Calculated properties

At the GGA-PBEsol level, Hf2Au2Al3Ga (space group Fmmm) shows an electronic density of states near the Fermi level (within about 0.2 eV) of 0.381 states/eV per atom.
At the DFT-LDA level, 1T-ZrSe2 shows an isotropic shear modulus μ (Hill approximation) of 25.99 GPa, an isotropic Young's modulus in the Voigt–Reuss–Hill (VRH) scheme of 62.95 GPa, a C11 of 117.2 GPa, a C12 of 23.54 GPa, a C13 of 9.45 GPa and a C33 of 45.42 GPa.
According to HISS, Ti4Ru2NiAl9 (space group P4mm) (uniaxial [001] strain of +3%) has a mean atomic volume of 15 Å³/atom.
According to vdW-DF3-opt2, La2Pd4Pt2Si (space group C2/m) (remark: doubtful: it includes the strain energy of another functional's geometry) has a heat of formation of -0.9 eV atom⁻¹.
According to GGA-PBEsol, CaGaSn (space group P63/mmc) (remark: doubtful) has an electronic density of states near the Fermi level (within about 0.4 eV) of 0.183 states/eV per atom.
At the HSE06 hybrid DFT level, KLuTe2 (space group R-3m) (remark: doubtful: it includes the strain energy of another functional's geometry) shows a heat of formation of -1.5 eV atom⁻¹.
At the PET-MAD-S 1.6 (machine-learned potential) level, In5GaAl2N4As4 (space group Pm) shows a ΘD (elastic) of 326.5 K.
According to DFT-LDA, MnHfF6 (space group R-3) has a magnetic moment of 0.6 μ_B/atom.
At the r2SCAN meta-GGA level, CdPd2Zn (space group Fm-3m) shows a mean atomic volume of 16 Å³/atom.
According to GGA-PBEsol, NbRuCoGa (space group F-43m) has a softest optical mode frequency at q = 0 (negative if unstable) of 192.2 cm-1.
At the PET-OMat-S (machine-learned potential) level, CdFeIr2 (space group Fm-3m) (remark: without LO-TO splitting) shows a highest phonon wavenumber at q = 0 (without LO–TO splitting) of 204 cm-1.
According to DFT-LDA, C9Fe3O9Te2 (space group P-1) (1 GPa) has a me* of 3.82 mₑ.